DFT results

Compound & Theory & Remark & Energy relative to an adatom on the pristine sheet (at its deepest site) [eV] \\
\hline
lone iron atom on a free-standing one-layer 1T-SnS₂ membrane with two S vacancies, one in each face and as near each other as possible & rev-vdW-DF2 on r2SCAN+rVV10 geometries & the same calculation in r2SCAN+rVV10 missed its lab check; a lower state that displaces an atom of the sheet isn't counted & -0.60 \\